First-principles data

When cubic yttrium dodecaboride (100) on top of B1 potassium fluoride (100) is calculated with r2SCAN+rVV10 with HSE06 band edges (remark: this method failed a lab check: a barrier's change between two metals on one substrate), the electron barrier is 1.84 eV and the hole barrier is 6.56 eV.

When amorphous Mg0.7Al0.3O1.15 on monolayer MoS2 is calculated with r2SCAN with hybrid band edges (remark: a learned potential made the glass; this method failed its lab check), the electron barrier is 3.014 eV and the hole barrier is 1.044 eV.

When orthorhombic titanium digermanide (010) on top of rhombohedral zinc metagermanate (0001) is calculated with r2SCAN+rVV10 with HSE06 band edges (remark: this method failed a lab check: a barrier's change between two metals on one substrate), the electron barrier is 0.87 eV and the hole barrier is 3.59 eV.

When fcc cobalt(100) on top of tetragonal Zr₃GeO₈(001) is calculated with r2SCAN+rVV10 with HSE06 band edges (remark: this method failed a lab check: a barrier's change between two metals on one substrate), the electron barrier is 1.30 eV and the hole barrier is 4.42 eV.

We ran r2SCAN with HSE06 band edges on the barium/zinc oxide (101̄0) metal-semiconductor junction (remark: this method failed its lab check) and found that its electron barrier is -0.06 eV and its hole barrier is 2.56 eV.

When the Ti₃C₂Cl₂–1L WSi₂N₄ interface is calculated with r2SCAN+rVV10 with HSE06 band edges (remark: this method failed a lab check: a barrier's change between two contacts, against spectra), the electron barrier is 1.876 eV and the hole barrier is 0.818 eV.

When orthorhombic nickel germanide (011) on top of rhombohedral antimony triiodide (0001) is calculated with r2SCAN+rVV10 with HSE06 band edges (remark: this method failed a lab check: a barrier's change between two metals on one substrate), the electron barrier is 0.51 eV and the hole barrier is 1.68 eV.

We ran r2SCAN with HSE06 band edges on HfN on diamond(110) (remark: this method failed its lab check) and found that its electron barrier is 4.24 eV and its hole barrier is 1.06 eV.

When P6/mmm SrAg5(0001) on R-3 La4Ti3O12(0001) is calculated with r2SCAN+rVV10 with HSE06 band edges (remark: this method failed a lab check: a barrier's change between two metals on one substrate), the electron barrier is 0.39 eV and the hole barrier is 4.10 eV.

When the vanadium monoboride/Ga₂AsSb(001) metal-semiconductor junction is calculated with r2SCAN with HSE06 band edges (remark: this method failed its lab check), the electron barrier is 0.09 eV and the hole barrier is 0.32 eV.

When lithium carbonate (001) covered by platinum(001) is calculated with r2SCAN+rVV10 with HSE06 band edges, the electron barrier is 4.85 eV.

We ran r2SCAN with HSE06 band edges on the Zr₃Cu₄Si₂/gallium antimonide (001) metal-semiconductor junction (remark: this method failed its lab check) and found that its electron barrier is 0.41 eV and its hole barrier is 0.13 eV.

When hexagonal niobium nitride (101̄0) on top of α-Zn₂SiO₄(112̄0) is calculated with r2SCAN+rVV10 with HSE06 band edges (remark: this method failed a lab check: a barrier's change between two metals on one substrate), the electron barrier is 1.60 eV and the hole barrier is 3.26 eV.

We ran r2SCAN+rVV10 with HSE06 band edges on orthorhombic zirconium digermanide (010) on top of tetragonal tin(IV) fluoride (001) (remark: this method failed a lab check: a barrier's change between two metals on one substrate) and found that its electron barrier is 0.14 eV and its hole barrier is 5.40 eV.

When P_Ge or P_Si substitutional defect at the NiSi₀.₅Ge₀.₅(101̄)/Si₀.₅Ge₀.₅(111) interface (areal density 1.88 × 10¹⁴ cm⁻²) is calculated with DFT (r2SCAN) (remark: an idealized interface; this method failed its lab check), the electron barrier is 0.40 eV and the hole barrier is 0.20 eV.

When the MgAg/gallium nitride (0001) metal-semiconductor junction is calculated with r2SCAN with HSE06 band edges (remark: this method failed its lab check), the electron barrier is 1.37 eV and the hole barrier is 1.78 eV.